Calculated properties

Hf on Al's site in wurtzite AlN (space group P63mc) (charge -1, spin 1, about Cs symmetry, nucleus: Al with 4 N at 1.87 to 1.91 Å, 3.35 Å from the atom with the most spin) was studied in r²SCAN on HSE06 geometries (remark: the ground state is unsure; the isotropic part lacks core polarization), where its isotropic ²⁷Al HFCC equals 18.5 MHz and its ²⁷Al anisotropic hyperfine constant b (A∥ = a + 2b) equals 0.93 MHz. Within r²SCAN on HSE06 geometries, F on O's site next to Ge on Al's site in alpha-Al2O3 (space group R-3c) (charge +1, spin 1/2, about C1 symmetry, nucleus: Al with 6 O at 1.86 to 1.97 Å, 3.55 Å from the atom with the most spin) (remark: this charge is never the stable one; the isotropic part lacks core polarization) is found to have an isotropic ²⁷Al HFCC of 7.72 MHz and a ²⁷Al anisotropic hyperfine constant b (A∥ = a + 2b) of 0.89 MHz.